Simulation summary

We ran DFT (r2SCAN) on orthorhombic AgNO₃ and found that its electrons per atom (filled shells, Ag 4d) is 9.9, its band centre from the valence band top (filled shells, Ag 4d) is -1.64 eV, its electrons per atom (filled shells, N 2p) is 1.8, its band centre from the valence band top (filled shells, N 2p) is -8.81 eV, its electrons per atom (filled shells, O 2p) is 4.5 and its band centre from the valence band top (filled shells, O 2p) is -4.41 eV.
We ran hybrid DFT (HSE06) on Ba₂LaPaS₆ in P2₁/c and found that its theoretical least direct gap is 3.24 eV, its theoretical band gap with spin-orbit coupling is 3.06 eV and its theoretical least direct gap with spin-orbit coupling is 3.10 eV.
When TaW in Cmmm is calculated with DFT (r2SCAN), the absorption of a small sphere in water (400 to 700 nm) is 12 μm²/μm³ and the absorption of a small sphere in water (700 to 1350 nm) is 5.2 μm²/μm³.
We ran DFT (r2SCAN) on MnCo₁₀B₃ in Fm3̄m and found that its states at the Fermi level per eV per atom of its element (Mn 3d) is 0.47, its states at the Fermi level per eV per atom of its element (Co 3d) is 1.02 and its states at the Fermi level per eV per atom of its element (B 2p) is 0.24.